Calculated properties

Calculations on Hf<sub>2</sub>Cu<sub>3</sub>Ga<sub>4</sub> (Cmce) with DFT-r2SCAN yield an unscreened Drude ħω_p of 3.90 eV, a smallest eigenvalue of the unscreened plasma frequency tensor of 3.15 eV, a lowest plasmon excitation energy of 14.95 eV, a LSPR quality factor −ε′/ε″ (λ = 633 nm) of 0.15, a percentage of solar radiation absorbed by an opaque slab of 41 % and a daylight transmission at 10 nm thickness of 26 %.